With AMSET without the carriers' screening of phonons (r2SCAN's bands fitted to HSE06's, with spin-orbit coupling), we obtain for orthorhombic NaAlAs4 (space group Pnma) (temperature: 600, bands: hse06, carriers: electrons, doping: 19) a μe (AMSET, 600 K) of 145 cm²/(V s), an AMSET electron mobility along the second-best axis at 600 K of 154 cm²/(V s), a relative contribution of polar optical phonons to electron scattering in the pure crystal at 600 K of 91 %, a 1/τ_POP (electrons, pure crystal, 600 K) of 57.9 per ps, an electron mobility at n = 10¹⁹ cm⁻³ and 600 K (AMSET) of 116 cm²/(V s) and an electron conductivity σn at 600 K (10¹⁹ electrons/cm³, AMSET) of 186 S/cm.

With perturbation theory (r2SCAN), we obtain for tetragonal Cu2HgZn2Si2Te8 (space group P-4) (temperature: 600, bands: hse06, carriers: holes, doping: 19) an AMSET input high-frequency relative permittivity of 10.4.

Calculations on Ag3Cd3GaTe6 (space group R3) with r2SCAN+rVV10 yield a calculated electronic band gap of 0.30 eV.

With a fit to the RPA's screening (on r2SCAN's bands), we obtain for tetragonal Cu2BeTiSe4 (space group P-42m) a screening parameter of 1.25 Å⁻¹.

Calculations on RbKSi6As6 (space group Pmc21) with r2SCAN+rVV10 yield a bulk elastic modulus of 32 GPa.

With r²SCAN, we obtain for cubic HfTa3C4 (space group Pm-3m) a bulk elastic modulus of 316 GPa.

Calculations on orthorhombic Dy3GaO6 (space group Cmc2_1) with Boltzmann equation in r2SCAN yield a coherence fraction κC/(κP + κC) at 300 K from r2SCAN BTE calculations of 6.00 %, a lattice thermal conductivity anisotropy ratio κ_max/κ_min at 300 K (BTE, r2SCAN) of 1.49, a worst-direction phonon thermal conductivity kph at 300 K (Boltzmann transport, r2SCAN) of 4.91 W/m-K, a mean relative spectral width of the phonon modes at 300 K from Boltzmann transport theory at the r²SCAN level of 1.80 % and an average κL (r2SCAN, 300 K) of 6 W/m-K.

Calculations on hexagonal Tb2Ni6InAl9 (space group P6/mmm) (element: In) with r2SCAN, harmonic yield a square root of the one-axis MSD of indium atoms at 298 K calculated with the r²SCAN functional of 0.088 angstrom.

With r²SCAN, we obtain for tetragonal SrCu8Au4Zn (space group I4/mcm) a phonon-limited resistivity at 300 K along the most conductive direction (r2SCAN) of 9.24 μΩ·cm, a maximum-to-minimum directional resistivity ratio from the r²SCAN functional of 1.22, a phonon-limited resistivity at 77 K from the Ziman formula (r2SCAN) of 1.89 μΩ·cm, a temperature coefficient of resistivity (TCR) due to electron-phonon scattering at 300 K, calculated with r2SCAN of 0.350 % per K, a Drude relaxation time at 300 K (r2SCAN) of 19.8 fs and a r2SCAN plasma frequency of 5.02 eV.

Calculations on hexagonal ordered Ga0.75Al0.25N (space group P6_3mc) (temperature: 300) with Boltzmann equation in r2SCAN yield a κl,avg (300 K, phonon BTE, r2SCAN) of 138.06 W/m-K, a smallest principal value of the lattice thermal conductivity tensor at 300 K calculated with the r²SCAN functional of 136 W/m-K, a lattice thermal conductivity anisotropy ratio κ_max/κ_min at 300 K (BTE, r2SCAN) of 1.05, a mean relative spectral width of the phonon modes at 300 K from Boltzmann transport theory at the r²SCAN level of 0.34 % and a coherence fraction κC/(κP + κC) at 300 K from r2SCAN BTE calculations of 0.23 %.

Calculations on MnIn2O4 (space group Fd-3m) with r²SCAN yield a G-modulus of 55 GPa and a modulus of elasticity of 147 GPa.

With r2SCAN+rVV10, we obtain for the (12-32) surface of Sn2SbAs3 (space group P-3m1) a surface energy of 0.59 J/m2.